Computed values

2H-AlN, (B_Al–C_N) defect complex, charge +2, spin 1/2, about Cs symmetry, nucleus: N with 1 C at 1.53 Å and 3 Al at 1.88 to 2.02 Å, 1.53 Å from the atom with the most spin by DFT-HSE06 => net p spin on the atom (in its PAW sphere) 0.042 electrons
Cl/In0.5Ga0.5As(110) with 4.1 Cl atoms nm⁻² adsorbed on the originally clean surface, removal of one surface atom as InCl(g), in-plane supercell area: 1.46 nm2 by HSE06//r²SCAN+rVV10 (remark: not checked against measurements; a rebuilt layer, which a real surface needn't reach; an upper bound; the alloy is an ordered stand-in) => removal energy (at the easiest site found, with any ligands taken from the surface) 2.37 eV